Simulation summary

Formula  Space group  Case  Functional  Result
AuCu2VSe4  P-42m  using the AgCu2VSe4 cell parameters  r2SCANh  computed band gap 1.42 eV
Si2Ge3C  Imm2  at p = 10 GPa  GFN1-xTB (tight binding)  volume 17.8 Å³/atom
PtPdNi4  F-43m  -  MACE-MPA-0 (machine-learned potential)  shear modulus (Hill average) 69.02 GPa; Young's modulus (Hill average) 185.8 GPa; elastic constant C11 271.7 GPa; elastic constant C12 165.5 GPa; elastic constant C44 82.26 GPa; Poisson's ratio (Hill average) 0.346
NiAs-type titanium(II) selenide  -  +2% biaxial strain parallel to (11-20), zero out-of-plane strain  GGA-PBEsol  lowest optical phonon at the zone centre (negative if imaginary) 162.7 cm⁻¹
Hf2SnGeO8  Cmmm  -  PET-MAD-S 1.6 (machine-learned potential)  bulk modulus 224 GPa
NiAu2CuSn2  Immm  -  OFR2  density of states within about 0.2 eV of the Fermi level 0.441 states/eV per atom
CdHg2Be2Te5  R3m  -  HSE06  computed band gap 0.89 eV
Tl3In2Cl2Br3  Cm  -  r2SCAN+rVV10  formation energy -1.01 eV/atom
Au10InSn  C2/m  -  optB88-vdW  density of states within about 0.4 eV of the Fermi level 0.310 states/eV per atom
LaNi2P2  I4/mmm  under biaxial strain of +2% in the (001) plane  r²SCAN  density of states within about 0.2 eV of the Fermi level 0.386 states/eV per atom; Drude plasma energy (mean over directions) 4.123 eV; Drude plasma energy (in the basal plane) 3.939 eV; Drude plasma energy (along c) 4.467 eV; resistivity times mean free path, ρλ (mean over directions) 15.26 10⁻¹⁶ Ω m²; resistivity times mean free path, ρλ (in the basal plane) 16.90 10⁻¹⁶ Ω m²
niobium gallium carbide  R3m  -  vdW-DF2  density of states within about 0.2 eV of the Fermi level 0.443 states/eV per atom; mean Fermi velocity 4.284 10⁵ m/s
Ga2AlP3  I-4m2  at p = 4.5 GPa  HSE06  computed smallest direct gap 2.488 eV